Computed values

With ωB97X, we obtain for GaAl2PAs2 [P3m1] (+1.2% biaxial strain in the (0001) plane) a cell volume per atom of 22 Å^3/atom.
Calculations on Ga4AlAs3N2 [C2] with r²SCAN (remark: without LO-TO splitting) yield a highest optical phonon frequency at Γ of 586 cm^-1.
Calculations on AlB4N5 [I-4m2] (-2.25% biaxial strain in the (001) plane, other dimensions held) with M06-2X yield a computed direct band gap of 8.309 eV.
Calculations on CsLiSnF6 [P312] with SevenNet-0 (machine-learned potential) yield a formation enthalpy of -2.7 eV/atom.
Calculations on Hg2MnZnS2Se2 [P1] (+3% biaxial strain in the (001) plane, other dimensions held) with GW (G₀W₀@r²SCAN) yield a computed E_gap of 0.9 eV.
Calculations on Zn5S3Te2 [C2] (+1.5% uniaxial strain along [010]) with r²SCAN yield a cell volume per atom of 23 Å^3/atom.
With PET-OMat-S (machine-learned potential), we obtain for Ca4Au4Sb3As [Imm2] (remark: without LO-TO splitting) a highest optical phonon frequency at Γ of 193 cm^-1.
Calculations on MgHfPd2 [P4/mmm] with rVV10 yield a formation enthalpy of -0.7 eV/atom.
Calculations on SrRuP [P4/nmm] with MACE-MPA-0 (machine-learned potential) yield a single-crystal elastic constant C44 of 17.20 GPa, a Poisson's ratio (Hill) of 0.260, a longitudinal sound velocity vl (polycrystalline) of 4.365 km s⁻¹, a shear sound speed (polycrystalline) of 2.486 km s⁻¹ and a θD from the mean sound velocity of 283.7 K.
With PET-OMAD-S (machine-learned potential), we obtain for Zr3Ti2Zn [P4/mmm] a bulk modulus K of 93 GPa.
With GGA-PBEsol, we obtain for YPt2In [Fm-3m] a computed E_gap of 0.0 eV.
Calculations on Zn2SnSiO6 [R3] with GGA-PBEsol yield an effective mass of electrons of 0.25 m₀.
Calculations on LiAlI4 [I-4] with HSE yield a minimum optical phonon frequency ω_min at the Γ point (imaginary modes negative) of 25.38 cm^-1.
Calculations on Nb5Cu [Cmmm] with r²SCAN yield an a-axis lattice constant of 4.526 Å, a length of lattice vector b of 13.36 Å, a cell length c of 3.378 Å, a density of 8.589 g/cm³ and a mean distance to the closest neighbouring atom of 2.761 Å.
With HISS, we obtain for Ba2Sr2AsBiO [Imm2] a longitudinal sound velocity vl (polycrystalline) of 3.614 km s⁻¹, a shear sound speed (polycrystalline) of 2.099 km s⁻¹ and a θD from the mean sound velocity of 217.0 K.
Calculations on 1T-VSe2 [P-3m1] (-1% uniaxial strain along [0001]) with rVV10 yield a minimum optical phonon frequency ω_min at the Γ point (imaginary modes negative) of 136.1 cm^-1.
With Stillinger-Weber (force field), we obtain for HgZn2Te3 [P3m1] a single-crystal elastic constant C44 of 15.03 GPa, a Poisson's ratio (Hill) of 0.336, a longitudinal sound velocity vl (polycrystalline) of 3.338 km s⁻¹, a shear sound speed (polycrystalline) of 1.660 km s⁻¹ and a θD from the mean sound velocity of 178.4 K.
Calculations on SrZn2F6 [P-31m] (-2% uniaxial strain along [1-100]) with GGA-PBEsol (remark: without LO-TO splitting) yield a highest optical phonon frequency at Γ of 441 cm^-1.
With r²SCAN, we obtain for NiPd2In3 [P-3m1] (on the lattice of Pd2PtIn3) a mean distance to the closest neighbouring atom of 2.815 Å and a mean distance between the nickel site and the 8 closest atoms of 2.822 Å.
With r²SCAN+D3(BJ), we obtain for As4SO3 [P1] (remark: doubtful: the cell and its end members may not have kept one structure) an energy relative to the composition-weighted average of AsS and AsO in their C2/m forms of 33.02 meV per atom.
Calculations on MoAl [Fd-3m] with GGA-PBEsol (remark: without LO-TO splitting) yield a highest optical phonon frequency at Γ of 360 cm^-1.
Calculations on La2AuSb [P4/mmm] with r²SCAN yield a cell volume per atom of 29 Å^3/atom.
Calculations on chalcopyrite ZnSiP2 (at 10 GPa) with PBE0 yield a computed direct band gap of 2.437 eV. In experiments on ZnSiP2 (I-42d) at ambient pressure, the smallest direct gap is 2.96 eV (298 K).
With PET-MAD-S 1.6 (machine-learned potential), we obtain for KCaP [P4/nmm] a polycrystalline shear modulus in the Voigt-Reuss-Hill approximation of 22.13 GPa, an E_VRH of 54.63 GPa, a single-crystal elastic constant C11 of 61.56 GPa, a single-crystal elastic constant C12 of 13.30 GPa, a single-crystal elastic constant C13 of 16.72 GPa and a single-crystal elastic constant C33 of 100.0 GPa.